At the GFN1-xTB (tight binding) level, 4H-SiC (-1.5% (10-10) biaxial strain) shows a calculated minimum direct band gap of 3.101 eV. When unstrained SiC (cubic, F-43m) is measured, the smallest direct gap is 6.0 eV (300 K).